Calculated properties

Formula	Functional	Remark	Result
a-HfO$_{2}$ with a crystalline MoNi overlayer, with 4.5 O/nm² at the interface	r2SCAN with HSE06 band edges	a learned potential made the glass; doubtful	hole injection barrier 3.357 eV
a-ZrO$_{2}$ with a crystalline W$_{3}$Zr overlayer, with 2 O/nm² at the interface	r2SCAN with HSE06 band edges	a learned potential made the glass; doubtful	hole injection barrier 4.117 eV
a-La$_{0.7}$Si$_{0.3}$O$_{1.65}$/4H-SiC stack	r2SCAN with hybrid band edges	a learned potential made the glass	hole barrier height 1.404 eV
a-ZrO$_{2}$ with a crystalline NbTc overlayer, with 7 O/nm² at the interface	r2SCAN with HSE06 band edges	a learned potential made the glass; doubtful	hole injection barrier 3.611 eV
a-HfO$_{2}$ with a largely disordered LuTi overlayer, with 2 O/nm² at the interface	r2SCAN with HSE06 band edges	a learned potential made the glass; doubtful	hole injection barrier 4.556 eV
crystalline TcW on amorphous ZrO2 with 4.5 O/nm² between them	r2SCAN with HSE06 band edges	a learned potential made the glass; doubtful	hole injection barrier 3.425 eV
a-SiO$_{2}$ with a Pt$_{3}$Fe overlayer	r2SCAN with HSE06 band edges	a learned potential made the glass; doubtful	hole injection barrier 4.123 eV
crystalline TaN on amorphous ZrO2	r2SCAN with HSE06 band edges	a learned potential made the glass; doubtful	hole injection barrier 3.616 eV
a-SiO$_{2}$ with a Sb$_{3}$Pb overlayer	r2SCAN with HSE06 band edges	a learned potential made the glass; doubtful	hole injection barrier 5.238 eV
amorphous Al0.7Ta0.3O1.8 on GaN	r2SCAN with hybrid band edges	a learned potential made the glass	hole barrier height 1.295 eV
crystalline Ru on amorphous ZrO2 with 4.5 O/nm² between them	r2SCAN with HSE06 band edges	a learned potential made the glass; doubtful	hole injection barrier 3.031 eV
a-HfO$_{2}$ with a crystalline W$_{3}$TaN$_{4}$ overlayer, with 7 O/nm² at the interface	r2SCAN with HSE06 band edges	a learned potential made the glass; doubtful	hole injection barrier 3.061 eV